| formula | space group | case | theory | remark | result |
|---|---|---|---|---|---|
| amorphous Ga2O3 | - | Ga atom (bonded to 5 O; 3.86 Å from the defect) at interstitial H (charge -1; as H on metal; nearest metals Ga at 1.5 Å, Ga at 3.0 Å, Ga at 3.1 Å, Ga at 3.1 Å and Ga at 3.2 Å) | r2SCAN | such values missed their lab check; a learned potential made the glass; usually not the lowest form at this charge | quadrupole interaction constant C_Q of the ⁷¹Ga nucleus 14.7 MHz; asymmetry parameter of the nuclear quadrupole interaction 0.83 |
| SiH3 adsorbed on the Si-terminated C54-TiSi2(111) surface precovered with 8.8 Si atoms/nm² | - | 1.36 nm² of surface per periodic cell | rev-vdW-DF2 | - | net Bader charge of the adsorbate 0.22 e; ΔΦ (after minus before adsorption) -0.22 eV; highest harmonic vibrational frequency of the adsorbate 2164 cm⁻¹ |
| 2×1-reconstructed clean Si(001) | - | reaction As (adatom) + Si (top layer) → As (top layer) + Si (adatom) (incorporation of an adatom), cell cross-section 2.36 nm² parallel to the surface | r²SCAN+rVV10 | not checked against measurements | reaction energy for incorporation (negative = exothermic) -0.40 eV |
| the hcp Ru(0001) / B20 RhSi(001) junction | - | listed from the bottom up, matched at 14:4 surface cells, strained by up to 0.5%, each crystal's close-packed rows turned from the last one's by 9° | PBEsol | the same calculation in r2SCAN missed its lab check; an idealized interface | W_adh, RhSi on Ru 3.74 J m-2 |
| H-terminated Si(110) except at the reaction site | - | reaction SiH2Cl2(g) → SiH2Cl* + Cl* (dissociative adsorption) at two top atoms that surface each other across a trough (bare Si and bare Si), cell cross-section 1.25 nm² parallel to the surface | HSE06-D3(BJ)//r²SCAN+rVV10 | not checked against measurements | adsorption energy prior to reaction, negative for binding -0.44 eV; reaction energy ΔE, separated reactants → product -2.54 eV |
| thermal ALD of Ni2Si on Ni-terminated δ-Ni2Si(100) (axes b < a < c) from Ni(CH2CHCH2)2, then SiH3CH3 | - | doses: 10 Pa for 2 s then 100 Pa for 10 s, with 5 s purges | a mean-field microkinetic model on r²SCAN+rVV10//rev-vdW-DF2 (worse than guessing on published processes) | this model missed its lab check; growth from the precursor alone may be false; the precursor already loosens a ligand as it lands; the model has no sink for the precursor's carbon, so any that stays limits growth; saturation is unsure, as dense layers rebuild the surface; unlimited, CVD-like growth from an endless supply of gas, off the film's composition, with solid C favoured | net Ni growth per cycle at 400 °C 24000 atoms/nm²; net Si growth per cycle at 400 °C 47000 atoms/nm² |
| IrI* dissociation into Ir* + I* over Si-terminated IrSi(011) (axis order b < a < c) | - | - | harmonic transition-state theory on r²SCAN+rVV10//rev-vdW-DF2 | the same calculation in rev-vdW-DF2 missed its lab check on barriers | log10 of the forward rate constant in s⁻¹ at 200 °C 6.1; log10 of the forward rate constant in s⁻¹ at 300 °C 7.2; log10 of the forward rate constant in s⁻¹ at 400 °C 8.0; log10 of the reverse rate coefficient in s⁻¹ per surface site at 300 °C, for unit coverages of the reacting species 12.6 |
| isolated neutral O–Cl atom pair | - | b = 0 trajectory on the lowest electronic state found, as a function of relative translational energy | scalar-relativistic CCSD(T) | not checked against measurements | distance of closest approach at 1 eV 1.232 Å; distance of closest approach at 3 eV 1.179 Å; distance of closest approach at 10 eV 1.070 Å; distance of closest approach at 30 eV 0.926 Å; distance of closest approach at 100 eV 0.739 Å; distance of closest approach at 300 eV 0.543 Å |
| gas-phase activation of HCl by Ir(Me-amd)(CO)2 to give the oxidative addition product IrH(Me-amd)Cl(CO)2 | - | Me-amd: N,N'-dimethylacetamidinate | PBE0-D3(BJ)//ωB97X-D3(BJ) | the same calculation in ωB97M-V missed its lab check on activation energies | 298 K activation enthalpy for the singlet channel measured from the separated-reactant asymptote 39.0 kJ mol⁻¹ |
| N substituting for one Ru atom at a depth of 3.0 Å in Ru(10-10) | - | off-site relaxation of N | r²SCAN+rVV10 on rescaled rev-vdW-DF2 geometries | the same calculation in rev-vdW-DF2 missed its lab check on pure metals | formation energy of substitutional N at the Ru site relative to NH3(g) − 3/2 H2(g) and Ru(s) 4.18 eV; energy of segregation from the corresponding site 4.6 Å deep to this site (negative if favorable) -0.09 eV |
| In-Ga-O in the amorphous phase (In:Ga at. ratio 3:1) | - | O atom (bonded to 3 In and 1 Ga at 1.81 to 2.52 Å), melt-quench model no. 2, without defects | r2SCAN | such values missed their lab check; a learned potential made the glass | NQCC C_Q for ¹⁷O -3.03 MHz; asymmetry parameter of the nuclear quadrupole interaction 0.41 |
| gas-phase dissociative ionization e⁻ + VCl3(NMe2) → VCl2(NMe2)⁺ + Cl + 2 e⁻ | - | - | PBE0-D3(BJ)//ωB97X-D3(BJ) | not checked against measurements | thermodynamic threshold energy at 0 K 11.34 eV |
| α-quartz SiO2 | P3221 | B on Si's site next to Sn on Si's site, charge 0, spin 1/2, about C1 symmetry, nucleus: Sn with 4 O at 1.90 to 1.97 Å, part of the defect, 1.97 Å from the atom with the most spin | r²SCAN on HSE06 geometries | - | spin density integrated over the atom's Voronoi cell -0.002 electrons |
| HfO2 (hafnium dioxide) | Pca2_1 | Hf-site Ti, total magnetization (μB): 0 for q = 0, 1 for q = -1 | r2SCAN | this method missed its lab check | (0/-) defect level above the top of the valence band 3.29 eV; (0/-) defect level below the bottom of the conduction band 1.65 eV |
| wurtzite ZnO (10-10) slab model (space group P63mc, 6 cation layers, no substrate) | - | 2×1 surface unit cell, area 34 Å², HF adsorbed on both sides, 3 on each | LDA on r²SCAN+rVV10 geometries | not checked against measurements; sensitive to the arrangement of H | magnitude of the vacuum-level step across the film 0.02 eV |
| two H trapped at one O vacancy in amorphous In–Ga–O with an In:Ga cation ratio of 1:5 | - | - | HISS | a learned potential made the glass; not checked against measurements | SD of the (+2/0) CTL over sites 0.22 eV; standard deviation of the (+2/0) charge transition level over sites, after any downhill hop in each charge state 0.24 eV |